First-principles data

Within PBE, wurtzite GaN is found to have a ρ of 5.912 g cm⁻³, an avg. NN distance rNN of 1.967 Å, a unit cell dimension a of 3.218 Å, a length of lattice vector c of 5.243 Å and a mean bond length between the Ga site and its 4 nearest neighbours of 1.969 Å. When it is measured, the density is 6.15 g/cm³ (wurtzite, 300 K) and a = 3.189, c = 5.186 Å (wurtzite, single crystal, 5e+19 carriers per cm³, 298 K, high-pressure grown platelets). rutile-type F2Mn was studied in PET-OMat-S (machine-learned potential), where its lowest zone-centre optic mode frequency (negative when imaginary) equals 31.11 1/cm. Within PBEsol, rock-salt SrTe (Fm-3m) (+0.8% (001) biaxial strain) (remark: without LO-TO splitting) is found to have a highest phonon wavenumber at q = 0 (without LO–TO splitting) of 126 1/cm. CoGe2O7Pb (Cmcm) was studied in PBE+U, where its volume equals 14.7 Å3/atom. AuNi2Sn (Fm-3m) was studied in r²SCAN+rVV10, where its density of electronic states g(E) within roughly 0.2 eV on either side of the Fermi level equals 0.491 states/eV per atom and its mean carrier speed at the Fermi energy equals 7.161 10⁵ m/s. B2 MoW was studied in PBEsol (remark: without LO-TO splitting), where its highest phonon wavenumber at q = 0 (without LO–TO splitting) equals 187 1/cm. Within PBE, AlC2GaMn6 (Fm-3m) (opposite spins on successive (111) layers) is found to have a volume of 11.2 Å3/atom. GaO3Sc (Cm) ((010) plane strained biaxially by -2.4%, remaining dimensions unchanged) was studied in CHGNet 0.3.0 (machine-learned potential), where its strain energy Es equals 12.63 meV atom⁻¹ and its average in-plane stress (tensile positive) equals -8.223 GPa. Within PBEsol, Ba2IrMgO6 (Fm-3m) (remark: doubtful) is found to have a density of electronic states g(E) within roughly 0.2 eV on either side of the Fermi level of 0.455 states/eV per atom and a spin polarisation in the vicinity of the Fermi level of 18.44 %. CHf (P-6m2) was studied in PBEsol (remark: doubtful: it includes the strain energy of another functional's geometry), where its energy per atom referenced to the P63mc structure equals 157.9 meV atom⁻¹. Within SevenNet-0 (machine-learned potential), Li2BiNbO6 (R-3) is found to have a stiffness matrix element C44 of 67.50 GPa, a VRH Poisson's ratio of 0.242, a longitudinal sound velocity vl (polycrystalline) of 5.414 km/s, a transverse acoustic velocity vT in polycrystalline form of 3.157 km/s and a Debye temperature from elastic constants of 458.5 K. Within PET-OMAD-S (machine-learned potential), NbS8W3 (Pmm2) (remark: doubtful: it includes the strain energy of another functional's geometry) is found to have a formation energy from the elements of -0.97 eV atom⁻¹. Within r²SCAN+D3(BJ), AlInNSb (P3m1) is found to have a density of electronic states g(E) within roughly 0.2 eV on either side of the Fermi level of 0.189 states/eV per atom. BiGaO3 (C2/m) (+1.6% strain applied along the [001] axis) was studied in HSE06@PBE, where its calculated band gap Eg equals 2.78 eV. AlIn3O6 (R3) (+1.8% shear deformation between [1-100] and [0001]) was studied in PBEsol, where its calculated lowest direct bandgap equals 1.528 eV. Within PBE, Ba2TiSnO6 (Pmm2) is found to have a longest Ba–X distance (X = first-shell neighbor) of 2.991 Å.